- CaCo4 in I4/mmm: phonons alone in PBEsol, with the spins held in order, at 300 K phonon-limited electrical resistivity at 300 K 9.17 μΩ cm, electron mean free path due to electron-phonon scattering at 300 K 25.9 nm
- Zr₆SiB₁₁ in #189, spin-orbit: if heavy: phonons alone in r²SCAN, at 300 K phonon-limited electrical resistivity at 300 K 7.41 μΩ cm, electron mean free path λ at 300 K (r2SCAN, with any SOC correction) 21.2 nm
- MgSc₃Zr₂N₆ (magnesium scandium zirconium nitride) in #12, spin-orbit: if heavy: phonons alone in r²SCAN, at 300 K phonon-limited electrical resistivity at 300 K 16.44 μΩ cm, electron mean free path λ at 300 K (r2SCAN, with any SOC correction) 14.1 nm
- ScZrB₂N in #160, spin-orbit: if heavy: phonons alone in r²SCAN, at 300 K phonon-limited electrical resistivity at 300 K 18.64 μΩ cm, electron mean free path λ at 300 K (r2SCAN, with any SOC correction) 17.2 nm
- hexagonal ReB2 in P63/mmc, spin-orbit: if heavy: the Boltzmann equation for a metal (on r²SCAN's electron-phonon coupling, with PBEsol's spin-orbit correction) phonon-limited electrical resistivity at 300 K 6.17 μΩ cm, phonon-limited resistivity at 300 K along the most conductive direction (r2SCAN, with any spin-orbit correction) 2.98 μΩ cm, resistivity anisotropy ρ_max/ρ_min (r2SCAN, with any spin-orbit correction) 4.45, electron mean free path λ at 300 K (r2SCAN, with any SOC correction) 17.4 nm, Drude relaxation time at 300 K (r2SCAN, with any spin-orbit correction) 21.3 fs, ρ(300 K) for 8 nm × 8 nm wire (r2SCAN, SOC-corrected where applicable) 5.9 μΩ cm
- intermetallic Li₂ZnGa in #216, spin-orbit: if heavy: phonons alone in r²SCAN, at 300 K phonon-limited electrical resistivity at 300 K 7.06 μΩ cm, electron mean free path λ at 300 K (r2SCAN, with any SOC correction) 15.4 nm
- Ta₄CN₃ in #187, spin-orbit: if heavy: the Boltzmann equation for a metal (on r²SCAN's electron-phonon coupling, with PBEsol's spin-orbit correction) phonon-limited electrical resistivity at 300 K 25.46 μΩ cm, phonon-limited resistivity at 300 K along the most conductive direction (r2SCAN, with any spin-orbit correction) 20.55 μΩ cm, resistivity anisotropy ρ_max/ρ_min (r2SCAN, with any spin-orbit correction) 2.37, electron mean free path λ at 300 K (r2SCAN, with any SOC correction) 6.1 nm, Drude relaxation time at 300 K (r2SCAN, with any spin-orbit correction) 13.3 fs, ρ(300 K) for 8 nm × 8 nm wire (r2SCAN, SOC-corrected where applicable) 31.8 μΩ cm
- C15 YFe2 in Fd-3m: phonons alone in PBEsol, with the spins held in order, at 300 K (remark: relaxed again to a volume 9% smaller than its try's) phonon-limited electrical resistivity at 300 K 26.31 μΩ cm, electron mean free path due to electron-phonon scattering at 300 K 4.6 nm
- Hf₂BeB₃ (hafnium beryllium boride) in #187, spin-orbit: if heavy: the Boltzmann equation for a metal (on r²SCAN's electron-phonon coupling, with PBEsol's spin-orbit correction) phonon-limited electrical resistivity at 300 K 8.14 μΩ cm, phonon-limited resistivity at 300 K along the most conductive direction (r2SCAN, with any spin-orbit correction) 7.97 μΩ cm, resistivity anisotropy ρ_max/ρ_min (r2SCAN, with any spin-orbit correction) 1.07, electron mean free path λ at 300 K (r2SCAN, with any SOC correction) 13.8 nm, Drude relaxation time at 300 K (r2SCAN, with any spin-orbit correction) 16.4 fs, ρ(300 K) for 8 nm × 8 nm wire (r2SCAN, SOC-corrected where applicable) 19.5 μΩ cm
- Zr₃Nb₂Ge₃ (zirconium niobium germanide) in #193, spin-orbit: if heavy: phonons alone in r²SCAN, at 300 K phonon-limited electrical resistivity at 300 K 61.68 μΩ cm, electronic mean free path ℓ at T = 300 K 3.9 nm
- TaB in Cmcm, spin-orbit: if heavy: the Boltzmann equation for a metal (on r²SCAN's electron-phonon coupling, with PBEsol's spin-orbit correction) phonon-limited electrical resistivity at 300 K 11.14 μΩ cm, phonon-limited resistivity at 300 K along the most conductive direction (r2SCAN, with any spin-orbit correction) 9.93 μΩ cm, resistivity anisotropy ρ_max/ρ_min (r2SCAN, with any spin-orbit correction) 1.48, electron mean free path λ at 300 K (r2SCAN, with any SOC correction) 16.5 nm, Drude relaxation time at 300 K (r2SCAN, with any spin-orbit correction) 21.0 fs, ρ(300 K) for 8 nm × 8 nm wire (r2SCAN, SOC-corrected where applicable) 26.0 μΩ cm; vs experimental value: resistivity 100 μΩ cm (rhombic)
- Ti₅Sn₃O (titanium tin oxide) in #193, spin-orbit: if heavy: the Boltzmann equation for a metal (on r²SCAN's electron-phonon coupling, with PBEsol's spin-orbit correction) phonon-limited electrical resistivity at 300 K 81.54 μΩ cm, phonon-limited resistivity at 300 K along the most conductive direction (r2SCAN, with any spin-orbit correction) 39.77 μΩ cm, resistivity anisotropy ρ_max/ρ_min (r2SCAN, with any spin-orbit correction) 4.32, electronic mean free path ℓ at T = 300 K 3.0 nm, Drude relaxation time at 300 K (r2SCAN, with any spin-orbit correction) 11.0 fs, ρ(300 K) for 8 nm × 8 nm wire (r2SCAN, SOC-corrected where applicable) 45.5 μΩ cm